1. Ag₂Ba₃Mg₃ (#62): r2SCAN ΔH_f -0.13 eV/atom
2. AcK₃Te₆U₂ (#12): r²SCAN+rVV10 ΔH_f -1.42 eV/atom
3. FeRuPtAl (F-43m): r2SCAN ΔH_f -0.59 eV/atom
4. GaRb₃S₃ (#12): r²SCAN+rVV10 ΔH_f -1.32 eV/atom
5. Co₂HfIr₂TaZn₂ (#115): r2SCAN ΔH_f -0.50 eV/atom
6. BiPaTe₄ (#10): r²SCAN+rVV10 ΔH_f -0.62 eV/atom
7. Pd₂₁Si₆Y₂ (#225): r2SCAN ΔH_f -0.73 eV/atom
8. KSrCrF6 (P-31c): r²SCAN+U ΔH_f -3.44 eV/atom
9. Hf₂RhRu (#225): r2SCAN ΔH_f -0.85 eV/atom
10. MgAlF5 (P212121): r2SCAN ΔH_f -3.80 eV/atom
11. AcO₆Ra₂Ru (#148): r2SCAN ΔH_f -2.55 eV/atom
12. Al₂MgSr₂ (#71): r2SCAN ΔH_f -0.16 eV/atom
13. FrCo5Se8 (C2/m): r2SCAN ΔH_f -0.42 eV/atom
14. CrLiO₂ (#227): r²SCAN+U ΔH_f -2.41 eV/atom
15. C11b Ni₂Ta: r2SCAN ΔH_f -0.32 eV/atom
16. AsCa₂Pd₆ (#12): r2SCAN ΔH_f -0.66 eV/atom